Computed values

## peroxide-type STH defect (q = +2) in a-InGaZnO4 (low density, 5.24 g cm⁻³), charge +2, as a peroxide ion, with O bonded to Ga at 1.96 Å, Zn at 2.05 Å, and O bonded to Ga at 1.95 Å, Zn at 2.13 Å, Zn at 2.15 Å
r2SCAN results
remark: a learned potential made the glass; the holes would rather be in the valence band
O-O bond length: 1.496 Å
highest harmonic wavenumber of the defect's atoms, with the host held: 828 cm-1
mean Bader charge of that O: -0.72 e